First-principles data

At the r²SCAN+rVV10 level, a free-standing (101) slab of tetragonal (P42/nmc) Hf0.5Zr0.5O2 with 5 cation layers (indexed on a 3.6 × 3.6 × 5.2 Å cell, Hf and Zr in alternate planes, with 1 × (O replaced by 2 F) on each face per 45 Å² cell) (remark: not checked against measurements) shows a surface stress fxx (x along the 7.16 Å cell edge, tensile > 0) of 2.41 N/m, a transverse surface stress (90° to the 7.16 Å cell axis, tensile > 0) of 3.77 N/m and an absolute shear surface stress along the 7.16 Å lattice vector of 0.74 N/m.

At the a collision-limit estimate on ωB97M(2)//PBE0-D3(BJ) level, the gas-phase reaction ZnMe2(NMe3) → ZnMe2 + NMe3 (remark: not checked against measurements; at the collision or kT/h limit) shows a common logarithm of an upper bound on the high-pressure-limit rate constant in s⁻¹ at 300 °C of 13.1.

According to HSE06-D3(BJ)//r²SCAN+rVV10, the reaction N-H* + AlMe2Cl → N-AlMeCl* + CH4 (first ligand exchange) on β-Si3N4(0001) substrate with reactive-site densities of 6.0 NH2/nm² and 6.0 NH/nm² (1.50 nm² cell) (remark: not checked against measurements) has an energy of adsorption before reaction, with negative values for bound states of -1.90 eV, an energy of reaction between isolated reactants and isolated products of -1.43 eV, a reaction energy at the most stable site found, from separated reactants to separated products of -2.31 eV, a reaction energy from separated reactants to adsorbed products, before desorption of -1.61 eV and a product desorption energy of 0.18 eV.

At the LAK level, La2Ni2Zn (space group Immm) (r2SCAN structure, axes a < b < c) shows a ballistic conductance per unit area across the (001) plane of 0.318 ×10¹⁵ S/m², a ballistic conductance per unit area across the (100) plane of 0.551 ×10¹⁵ S/m², a ballistic conductance per unit area across the (010) plane of 0.446 ×10¹⁵ S/m², a ballistic conductance per unit area across the (110) plane of 0.494 ×10¹⁵ S/m², a ballistic conductance per unit area across the (101) plane of 0.516 ×10¹⁵ S/m² and a ballistic conductance per unit area across the (011) plane of 0.425 ×10¹⁵ S/m².

At the PBEsol level, an Al_{i} center in diamond (carbon) (charge +2, 1 unpaired electron) (remark: from a small supercell, whose images affect the defect strongly) shows an interatomic distance r(Al–C) to the 5th closest C atom of 1.79 Å, a k_stretch(Al–C) for the 5th nearest C of 20.9 eV/Å², an Al–C distance (6th to 7th nearest C atoms) of 1.91 Å, a bond-stretching force constant k between Al and its 6th through 7th closest C atoms of 13.5 eV/Å², an Al–C distance (8th to 9th nearest C atoms) of 1.93 Å and a bond-stretching force constant k between Al and its 8th through 9th closest C atoms of 12.4 eV/Å².

At the r²SCAN level, wurtzite BeO containing 4.17 at.% zinc relative to total cations (stress-free, one quasi-random Be46Zn2O48 cell) (remark: not checked against measurements) shows a static dielectric constant in the c-plane, strain-clamped of 6.92, a c-axis static dielectric constant, strain-clamped of 7.70, an ε∞,⊥ of 2.99 and an εzz^∞ (z ∥ c) of 3.05.

According to RPA+rSE@PBEsol//r²SCAN+rVV10, acetylacetone (enol) adsorbed on amorphous SiO2 with 4.1 Si-CH3 per nm² (coverage 0.69 per nm², intact) (remark: not checked against measurements; one small patch, and a learned potential made the glass; at best metastable, as a reacted form is lower in r2SCAN+rVV10) has a ΔE_ads (negative means binding) of -0.63 eV.

At the r²SCAN level, an O atom (of a hydroxyl; neighbours Zn at 2.07 Å (which has 5 O), In at 2.09 Å (4 O); H at 0.968 Å; 0.97 Å from the defect) at an O vacancy holding two H (charge +2; as one H on metal and a hydroxyl; the missing O was bonded to 2 In, 1 Ga and 1 Zn; nearest metals Zn at 2.0 Å, Ga at 2.1 Å, In at 2.6 Å, In at 2.7 Å and Ga at 3.3 Å) in amorphous InGaZnO4 with a low mass density of 4.75 g cm⁻³ (remark: such values missed their lab check; a learned potential made the glass) shows a ¹⁷O quadrupolar coupling constant C_Q of 7.75 MHz and an EFG tensor asymmetry of 0.61.

At the optB88-vdW//rev-vdW-DF2 level, the decomposition of adsorbed Nb(cyclo[CCHCHCHCH]) to an adsorbed niobium atom and adsorbed cyclo[CCHCHCHCH] on the silicon-terminated (10-12) surface of NbSi2 (remark: the same calculation in rev-vdW-DF2 missed its lab check; the surface itself rearranges; a much lower path may exist; DFT didn't follow the whole path; the saddle is mainly another motion than the bond's breaking) shows an activation energy (Ea) relative to the adsorbed reactant state of 2.73 eV.

According to harmonic transition-state theory on RPBE//rev-vdW-DF2, H–O bond cleavage in adsorbed OH, leaving H* and O*, on TaSi2(10-12) with Si termination has a 200 °C forward rate constant, log10(k/s⁻¹) of 5.9, a 300 °C forward rate constant, log10(k/s⁻¹) of 7.1 and a 400 °C forward rate constant, log10(k/s⁻¹) of 8.0.

At the transition-state theory on ωB97M-V//r²SCAN+rVV10 level, the ligand transfer F* + Hhfac → hfac* + HF, which hands hfac to a top Hf atom (originally bonded to 6 F) on HfF4 (100) surface (1.52 nm² cell) (remark: r2SCAN+rVV10 missed its lab check on barriers; the products lie above the transition state) shows a base-10 logarithm of the forward rate constant in s⁻¹ at 150 °C, with the adsorbed state as the initial state of 6.5, a base-10 logarithm of the forward rate constant in s⁻¹ at 250 °C, with the adsorbed state as the initial state of 7.7 and a base-10 logarithm of the forward rate constant in s⁻¹ at 350 °C, with the adsorbed state as the initial state of 8.5.

At the ωB97X-D3(BJ) level, gaseous InCl(NMe3) (name: chloro(trimethylamine)indium) shows a R_In–Cl of 2.454 Å, a R_In–N of 2.560 Å and an angle subtended at In by Cl and N of 86 deg.